Calculated properties

| Formula | Space group | System | Functional | Remark | Si-29 contact hyperfine constant [MHz] | Silicon-29 dipolar hyperfine coupling constant (A∥ − A_iso)/2 [MHz] |
|---|---|---|---|---|---|---|
| c-elemental silicon | - | substitutional silver atom, charge -2, spin 1/2, about C1 symmetry, nucleus: Si with 3 Si at 2.31 to 2.36 Å and 1 Ag at 2.40 Å, 3.79 Å from the atom with the most spin | r2SCAN on HSE06 geometries | the isotropic part lacks core polarization | -91.1 | -15.8 |
| alpha-quartz silicon(IV) oxide | P3221 | complex of arsenic replacing silicon and boron replacing silicon, charge +1, spin 1/2, about C1 symmetry, nucleus: Si with 4 O at 1.60 to 1.65 Å, 3.32 Å from the atom with the most spin | HSE06 | HSE06, which gave the structure, may spread the hole too far; the isotropic part lacks core polarization | 13.0 | -0.52 |
| 4H-carborundum | - | zinc replacing silicon, 4H polytype, charge +1, spin 3/2, on the hexagonal site of Si, about C3v symmetry, nucleus: Si with 4 C at 1.87 to 1.89 Å, 1.87 Å from the atom with the most spin, mean of 3 alike | r2SCAN on HSE06 geometries | the isotropic part lacks core polarization | 6.61 | -0.49 |
| β-trisilicon tetranitride | - | zinc replacing silicon, charge -1, spin 1/2, about Cs symmetry, nucleus: Si with 4 N at 1.73 to 1.74 Å, 3.34 Å from the atom with the most spin, mean of 2 alike | HSE06 | the isotropic part lacks core polarization | 2.70 | -0.59 |